First-principles data

Crystal, Space group, System, Method, Crystal volume V at T = 1300 K from ab initio MD [A^3/atom]
Sc2SbSe, No. 166, "temperature: 1300, phases: crystal", DFT (r2SCAN), 24.24